Computed values

With HSE06 on r2SCAN geometries, we obtain for an O atom (neighbours Ga at 1.81 Å (which has 4 O), Zn at 1.97 Å (4 O), In at 2.15 Å (5 O); 2.81 Å from the defect) at an O vacancy (charge +1; the missing O was bonded to 2 In and 1 Ga; nearest metals Ga at 1.3 Å, In at 1.9 Å, In at 2.7 Å, Ga at 3.3 Å and Zn at 3.6 Å) in low-density non-crystalline InGaZnO4 (mass density 5.53 g/cm³) (remark: a learned potential made the glass; this form is never the stable one in HSE06) an integrated s spin density within the atom's PAW sphere of 0.003 electrons and a n_p↑ − n_p↓ within the atomic PAW sphere of 0.051 electrons.